crystal	symmetry	case	functional	remark	result
Ru2Si	#62	off-center O on the Ru site, Ru 4c site with nearest-neighbor Si at 2.45 Å	r2SCAN + defect scattering theory	not checked against measurements	residual resistivity in the dilute limit (averaged over directions) 36.0 μΩ cm per at.%; residual resistivity in the dilute limit (along a) 45.2 μΩ cm per at.%; residual resistivity in the dilute limit (along b) 23.8 μΩ cm per at.%; residual resistivity in the dilute limit (along c) 39.0 μΩ cm per at.%
4H-silicon carbide	-	N_i–O_i complex, 4H polytype, charge 0, spin 1/2, about Cs symmetry, nucleus: O with 1 C at 1.36 Å and 3 Si at 1.81 to 2.10 Å, part of the defect, 2.11 Å from the atom with the most spin	DFT-HSE06	this charge is never the stable one	principal ¹⁷O hyperfine value (smallest in size) 7.63 MHz; principal ¹⁷O hyperfine value (middle in size) 8.37 MHz; principal ¹⁷O hyperfine value (largest in size) -35.2 MHz; core-polarization part of the isotropic ¹⁷O hyperfine coupling 11.7 MHz
e + CF3CF=CH2 → CH2CFCF2 + F+ + 2e (dissociative ionization, gas phase)	-	parent molecule: 2,3,3,3-tetrafluoropropene	CCSD(T)//ωB97X-D3(BJ)	-	thermochemical threshold energy at 0 K 22.39 eV
reaction TiCpCl* → TiCl* + (Cp)* on Al-terminated γ-TiAl(110)	-	-	rev-vdW-DF2	this method missed its lab check; the saddle has no imaginary mode on a rigid slab	activation barrier from the adsorbed reactant 1.75 eV